DFT results

According to HSE06 on r2SCAN geometries, an In atom (neighbours O at 2.10, 2.14, 2.14 and 2.21 Å; H at 1.80 Å; nearest metal In at 3.32 Å; 1.8 Å from the defect) at an O vacancy holding one H (charge -1; as H on metal; the missing O was bonded to 4 In; nearest metals In at 1.7 Å, In at 1.9 Å, In at 2.2 Å, In at 3.1 Å and In at 3.7 Å) in amorphous 10:1:1 indium-gallium-zinc oxide (remark: such values missed their lab check, which had only other elements; a learned potential made the glass; it may ionize in a larger cell; metals trap two of the electrons, and in HSE06 such forms are almost never as stable as charge +1) has a ¹¹⁵In nuclear quadrupole coupling constant (C_Q) of -161 MHz and a quadrupolar asymmetry of 0.76.
According to LAK on r2SCAN geometries, an In atom (with a share of the trapped electrons; neighbours O at 2.12, 2.23, 2.25, 2.29 and 2.40 Å; nearest metal Ga at 2.90 Å; 2.04 Å from the defect) at an O vacancy (charge 0; the missing O was bonded to 2 In, 1 Ga and 1 Zn; nearest metals Ga at 1.4 Å, In at 2.0 Å, Zn at 2.5 Å, In at 2.7 Å and Zn at 3.2 Å) in amorphous InGaZnO4 (a-InGaZnO4) (remark: such values missed their lab check, which had only other elements; a learned potential made the glass) has a ¹¹⁵In nuclear quadrupole coupling constant (C_Q) of 139 MHz and a quadrupolar asymmetry of 0.87.
According to LAK on r2SCAN geometries, an In atom (bonded to 6 O; to 5 O without the defect; 3.83 Å from the defect) at an O vacancy holding one H (charge -1; as H on metal; the missing O was bonded to 2 In and 1 Ga; nearest metals In at 1.8 Å, In at 2.1 Å, Ga at 2.1 Å, In at 3.7 Å and Ga at 3.7 Å) in amorphous In-Ga-O with In:Ga = 1:1 (remark: such values missed their lab check, which had only other elements; a learned potential made the glass; metals trap two of the electrons, and in HSE06 such forms are almost never as stable as charge +1) has a ¹¹⁵In nuclear quadrupole coupling constant (C_Q) of -109 MHz.
At the LAK on r2SCAN geometries level, an In atom (bonded to 5 O; 3.31 Å from the defect) at an O vacancy holding two H (charge 0; as two H on metals; the missing O was bonded to 2 In and 2 Ga; nearest metals Ga at 2.1 Å, In at 2.1 Å, Ga at 2.2 Å, In at 2.5 Å and Ga at 3.3 Å) in amorphous In-Ga-O with In:Ga = 3:1 (remark: such values missed their lab check, which had only other elements; a learned potential made the glass) shows a ¹¹⁵In nuclear quadrupole coupling constant (C_Q) of -228 MHz.